Formula & Symmetry & Case & Method & Formation energy [eV] \\
\hline
D019 ZrNi3 & P63/mmc, No. 194 & neutral Zr_Ni, 24-atom supercell, Ni-rich conditions & DFT-PBEsol & 4.15 \\